According to harmonic transition-state theory on RPBE//rev-vdW-DF2, SiH3N(CH3)2* dissociation into SiH2N(CH3)2* and H* on Si-terminated NbSi2(10-12) with 5.2 preadsorbed I atoms per nm² (1.53 nm² cell) (remark: the surface itself rearranges; the layer rearranges into a higher form than its reference, and a lower one may exist; any barrier to entering the layer is left out; no saddle, as the path falls straight to the products; may be too fast, as any rise to the separated fragments isn't counted) has a log10(s_r) at 300 °C, with s_r the reactive sticking coefficient without blocking by the layer of -14.8.
At the ωB97M-V/SMD//B3LYP-D4 with no outer waters level, the aqueous conversion of [Sr(C5H7O2)(OH)(H2O)5] (distorted dodecahedral, singlet, ligand bound by 2 carbonyl O) to [Sr(C5H7O2)(OH)(H2O)4] (capped trigonal prismatic, singlet, ligand bound by 2 carbonyl O) (balanced by liquid water; ligand, in any protonation state: acetylacetonate) (remark: not checked against measurements) shows a standard Gibbs energy change at 25 °C of 0.1 kJ mol⁻¹.
According to transition-state theory with Eckart tunneling on r2SCAN-D4//ωB97X-D3(BJ), the gas-phase protolysis WH2Cp2 + CH3CH2OH → WH(CH3CH2O)Cp2 + H2 (remark: the same calculation in ωB97M-V missed its lab check on rates) has a log10 of the high-pressure-limit rate constant (cm³ molecule⁻¹ s⁻¹) at 100 °C of -42.5, a log10 of the high-pressure-limit rate constant (cm³ molecule⁻¹ s⁻¹) at 200 °C of -36.7, a log10 of the high-pressure-limit rate constant (cm³ molecule⁻¹ s⁻¹) at 300 °C of -32.9 and a log10 of the high-pressure-limit rate constant (cm³ molecule⁻¹ s⁻¹) at 400 °C of -30.1.
According to PBEsol on HSE06 geometries, As on Si's site next to Sn on Si's site in α-quartz SiO2 (P3221) (charge 0, spin 1/2, about C1 symmetry, nucleus: As with 4 O at 1.74 to 1.83 Å, part of the defect and with the most spin) (remark: this charge is never the stable one; the isotropic part lacks core polarization; in a test radical the isotropic part was over 25% off the all-electron value) has a ⁷⁵As isotropic hyperfine coupling constant a_iso of 3896 MHz and an axial component T of the As-75 hyperfine tensor (A∥ = a_iso + 2T) of 78.3 MHz.
According to DFT-r2SCAN, a Ga atom (bonded to 4 O; 3.79 Å from the defect) at an O vacancy holding one H (charge -1; as H on metal; the missing O was bonded to 3 Ga; nearest metals Ga at 1.4 Å, Ga at 1.7 Å, Ga at 2.1 Å, Ga at 3.1 Å and Ga at 3.5 Å) in Ga2O3 with an amorphous structure (remark: such values missed their lab check; a learned potential made the glass; metals trap two of the electrons) has a quadrupole interaction constant C_Q of the ⁷¹Ga nucleus of 14.1 MHz and an electric-field-gradient (EFG) asymmetry η of 0.80.
At the DFT-HSE06 level, V_{N}-S_{N} in wurtzite aluminium nitride (P63mc) (charge +1, spin 1/2, about C1 symmetry, nucleus: Al with 2 N at 1.87 to 1.88 Å and 1 S at 2.27 Å, with the most spin) shows a ²⁷Al quadrupolar coupling constant of 10.1 MHz, an EFG asymmetry (V_xx − V_yy)/V_zz of 0.36, a N↑ − N↓ in the atom's Voronoi cell of 0.206 electrons, a s-orbital spin population in the atom's PAW sphere of 0.031 electrons, a local p-channel spin population (PAW-sphere projection) of 0.045 electrons and a d contribution to the site's PAW-sphere spin magnetisation of 0.015 electrons.
At the PBE0-D3(BJ)//ωB97X-D3(BJ) level, gaseous Co(OAc)3 (name: tris(acetato)cobalt) (remark: not checked against measurements; not a one-electron transition, so may not be a spectrum's first strong band) shows a first VDE of the corresponding monoanion of 4.10 eV.
According to rev-vdW-DF2, IrCl(CO)3* → IrCl(CO)2* + CO* on Ir(111) precovered with 11.6 Al atoms/nm² (1.03 nm² cell) (remark: this method missed its lab check on clean surfaces' barriers; the search may have missed a lower arrangement of the layer; the path may rise further; only an estimate, as no saddle converged; further bonds break past the saddle) has an E_TS − E(gas-phase reactant) of 0.08 eV.
According to rev-vdW-DF2, Si3H8/Si-terminated NiSi2(111) with an Ni precoverage of 15.6 nm⁻² (1.15 nm² cell) (remark: an adsorbate has partly split; it may split as it lands) has a d_min(Si–Ni), adsorbate Si to surface Ni of 2.31 Å, a shortest Si-Si bond length at the adsorbate/surface interface of 2.67 Å, a d_min(H–Ni), adsorbate H to surface Ni of 1.52 Å, a d_max(Si-H) within the adsorbate of 1.83 Å and a longest silicon-silicon bond length in the adsorbate of 2.90 Å.
According to r2SCAN+rVV10, a C atom (in C6MoO5; bonded to O and Mo; C-O 1.15 Å, C-Mo 2.05 Å; one of 4 alike) of reacted Mo(CO)6 (split into C6MoO5 (on Si and Ti) and O (on Si and Ti)) on clean C54-TiSi2(001) (coverage 0.64 per nm²) (remark: the thin slab distorts; the surface is metastable, as it has a lower form; other products may be lower) has a height above the topmost non-hydrogen atom of the adsorbate-free surface of 3.0 Å.
According to DFT-HSE06, H_{i}-P_{Si} in sinoite (disilicon dinitride oxide) (in its lowest form at each charge) (remark: not checked against measurements) has an E_f(strained) − E_f(unstrained) for q = -2 at E_F = E_VBM, hydrostatic ΔV/V_0 = -1.5% of 239 meV, an E_f(strained) − E_f(unstrained) for q = -2 at E_F = E_VBM, hydrostatic ΔV/V_0 = +1.5% of -218 meV, a change in defect formation energy at -2% biaxial strain in the (001) plane for charge state -2, with the Fermi level at the VBM of 540 meV, a change in defect formation energy at +2% biaxial strain in the (001) plane for charge state -2, with the Fermi level at the VBM of -432 meV, a change in defect formation energy at -1% strain under uniaxial stress along [100], charge state -2, Fermi level at the VBM of 99 meV and a change in defect formation energy at +1% strain under uniaxial stress along [100], charge state -2, Fermi level at the VBM of -114 meV.
According to TASK on r2SCAN+rVV10 geometries, a shorted capacitor of tetragonal (P4mm) KNbO3 (001) between Ir-ended IrAl(001) electrodes (16 cation planes thick, ending in NbO2 below and KO above, CsCl-type IrAl strained to fit the film, abrupt single-domain model, polarized toward the top interface) (remark: not checked against measurements; the electrode is strained by up to 6.1%; sensitive to the k-mesh; carriers spilled into the film in r2SCAN+rVV10, so barriers and fields reflect a pinned band edge, not the interface) has a normal component of the electric field within the film (negative if directed against the polarisation) of -1.9 MV/cm.
According to PW6B95-D3(BJ)//ωB97X-D3(BJ), the gas-phase addition Mo((CH3)3CN)2(N(CH3)2)2 + BH3 → MoH(BH2NC(CH3)3)((CH3)3CN)(N(CH3)2)2 (remark: not checked against measurements) has a singlet TS enthalpy at 298 K with respect to the isolated reactants (step 2 of 2) of -82.3 kJ mol⁻¹.
At the ωB97M-V//ωB97X-D3(BJ) level, the gas-phase dissociative ionization e⁻ + GeCl(NMe2) → GeCl + NMe2⁺ (rearranged) + 2 e⁻ (remark: not checked against measurements) shows a thermochemical threshold at 0 K of 9.03 eV.
At the DFT-r2SCAN level, an In atom (bonded to 6 O; 3.35 Å from the defect) at an O vacancy with one H 4.1 Å away (charge +1; as H on metal; the missing O was bonded to 4 In; the metals nearest to the vacant site are In at 2.2 Å, In at 2.3 Å, In at 2.5 Å, In at 2.7 Å and Zn at 2.9 Å) in amorphous In-Zn oxide (In:Zn = 5:1) (remark: such values missed their lab check, which had only other elements; a learned potential made the glass) shows a ¹¹⁵In NQCC (C_Q) of 175 MHz and an electric-field-gradient (EFG) asymmetry η of 0.85.
At the r2SCAN+rVV10 level, the initially clean α-Al2O3(1-102) surface after adsorption of 0.8 HF molecules per nm² (1.22 nm² cell) shows a vacuum level shift relative to the unmodified surface, referenced to the electrostatic potential deep in the slab of 0.28 eV.
According to HSE06 ΔSCF on r2SCAN+rVV10 geometries, an F atom (bonded to La of the surface; accepting 3 H bonds from O) of reacted F2 (split into 2 × F (on La)) on hydroxylated hexagonal La2O3(0001) (10.0 OH/nm²) (coverage 0.83 per nm²) (remark: not checked against measurements; one of several forms of this termination; the surface is metastable, as it has a lower form; other products may be lower; a little less sure, as it converged slowly) has a F 1s core-level shift with respect to F bound to another F in gaseous F2 of -10.28 eV.
According to DFT-PBEsol, the Σ9(221)[1-10] STGB in CsCl-type RuAl with Ni substituted for Al (1.25 solute atoms per nm²) (remark: not checked against measurements) has a lowest segregation energy relative to the same kind of site in bulk RuAl (negative if bound) of -0.27 eV.
At the TASK level, N_O near the a-SiO2/a-InGaZnO4 interface (0.8 Å into the amorphous InGaZnO4 from interface 1, at a site bonded to 1 Ga + 1 In + 1 Si) (remark: one site in one model; a metastable level in HSE06; the glass itself may hold the carrier; includes a wider rearrangement of the stack; not converged with the cell's size; the same calculation in HSE06 missed its lab check) shows a Fermi level above the amorphous InGaZnO4 VBM at which charge states +3 and +2 have equal formation energy of 2.06 eV and a Fermi level above the amorphous InGaZnO4 VBM at which charge states +2 and +1 have equal formation energy of 0.57 eV.
According to PBEsol ΔSCF on r2SCAN+rVV10 geometries, a surface Zr atom (bonded to 6 O, and to Si of the adsorbate; 1.1 Å below the adsorbate-free surface's top heavy atom) beside the adsorbed product of the step SiCl3* → SiCl2* + Cl* (earlier: Si2Cl6 dissociates at its bond to SiCl3; SiCl3 = trichlorosilyl) on pristine monoclinic ZrO2(-111) (coverage 0.75 per nm²) (remark: its lab check passed, but had no case like this; the product may have lower forms; less sure for a transition metal in a compound) has an E_B(Zr 3d5/2) − E_B(substrate Zr 3d5/2) of -0.42 eV.
According to r2SCAN molecular dynamics, one impact of a neutral 15 eV Ar atom on (2×1)-O phase on Mo(110), with half a monolayer of O in threefold hollow sites (incident along the normal, on a line that passes 0.97 Å from Mo 0.1 Å below the top and 1.70 Å from Mo at the top, slab at 0 K, depths below the host's highest atom, negative above it) (remark: one trajectory, not a mean) has a change in potential energy ΔU at t = 1.3 fs of -0.03 eV, a change in potential energy ΔU at t = 8.9 fs of -0.02 eV, a change in potential energy ΔU at t = 16.6 fs of 0.22 eV, a change in potential energy ΔU at t = 24.4 fs of 1.41 eV, a change in potential energy ΔU at t = 33 fs of 7.24 eV and a change in potential energy ΔU at t = 37.4 fs of 9.95 eV.
At the r2SCAN-D4//ωB97X-D3(BJ) level, the reactant complex (RC) for the insertion reaction IrCl(CO)3 + SiF2 → Ir(SiClF2)(CO)3 in the gas phase (singlet) (remark: not checked against measurements) shows a relative enthalpy at 298 K (vs. separated reactants) of -99.7 kJ mol⁻¹.
According to r2SCAN + Landauer transport, Zn-decorated Σ5 (310)[001] symmetric tilt GB in face-centred cubic Rh (substituting for Rh, 1.09 solute atoms per nm²) (remark: this method missed its lab check on pure metals' clean boundaries; may not be converged) has a ΔRA relative to the clean boundary of 0.024 fΩ m², a RA of 0.549 fΩ m², a ⟨R⟩, average electron reflection probability of 56.5 % and an area-normalized Landauer conductance of 1.029 ×10¹⁵ S/m².
According to ωB97X-D3(BJ), the gas-phase abstraction Al(CH3CH(CH3)O)(CH3)2 + Br → Al(CH3CH(CH3)O)(CH2)(CH3) + HBr has a S(products) − S(reactants) at 298 K and 1 bar of 20.5 J/(mol K) and a zero-point energy difference (products minus reactants) of -17.0 kJ mol⁻¹.